1. Si0.9B0.1O1.95 on a GaN substrate: dielectric-dependent PBE0 (remark: a learned potential made the glass) computed forbidden gap width of the dielectric 10.0 eV
2. Ti (0001)/KGa3 (110): r2SCAN+rVV10 (remark: this method failed a lab check: work of separation) work of separation 2.21 J m⁻²